When Y3InO6 in Ia-3 is calculated with r2SCAN meta-GGA, the total magnetic moment per atom is 0.00 Bohr magnetons per atom.

We ran r2SCAN+rVV10 on Cs2SiSe3 in C2/m and found that its total magnetic moment per atom is 0.00 Bohr magnetons per atom.

When Ruddlesden–Popper Ti2Gd2O5S2 is calculated with r2SCAN meta-GGA, the total magnetic moment per atom is 0.00 Bohr magnetons per atom.

We ran r2SCAN meta-GGA on YFe5Si3 in P4/mmm and found that its total magnetic moment per atom is 1.35 Bohr magnetons per atom.

When β-PbO in Pbcm is calculated with r2SCAN+rVV10, the total magnetic moment per atom is 0.00 Bohr magnetons per atom.

We ran r2SCAN+rVV10 on Sn3S2Br2 in C2/m and found that its total magnetic moment per atom is 0.00 Bohr magnetons per atom.

When ZrKF5 in P2_1/c is calculated with PBE0, the total magnetic moment per atom is 0.00 Bohr magnetons per atom.

When Sn4PdCo in P4/mmm is calculated with r2SCAN meta-GGA (remark: the magnetic order is undecided), the total magnetic moment per atom is 0.00 Bohr magnetons per atom.

We ran r2SCAN+U on CoCaSi2O6 in C2/c and found that its total magnetic moment per atom is 0.00 Bohr magnetons per atom.

When cristobalite-like BPO4 is calculated with r2SCAN+rVV10, the total magnetic moment per atom is 0.00 Bohr magnetons per atom.

When Zn2Ni3Ca in P6/mmm is calculated with r2SCAN+rVV10, the total magnetic moment per atom is 0.00 Bohr magnetons per atom.

We ran r2SCAN meta-GGA on low-temperature Li3AsO4 and found that its total magnetic moment per atom is 0.00 Bohr magnetons per atom.

We ran r2SCAN meta-GGA on W in Pm-3n and found that its total magnetic moment per atom is 0.00 Bohr magnetons per atom.

We ran DFT-LDA on Bi4SeS2 in R-3m and found that its total magnetic moment per atom is 0.00 Bohr magnetons per atom.

When thortveitite-type In2Ge2O7 in C2/m is calculated with r2SCANh, the total magnetic moment per atom is 0.00 Bohr magnetons per atom.

When Fe2HoSi2 in I4/mmm is calculated with r2SCAN meta-GGA (remark: 4f moments left out), the total magnetic moment per atom is 1.00 Bohr magnetons per atom.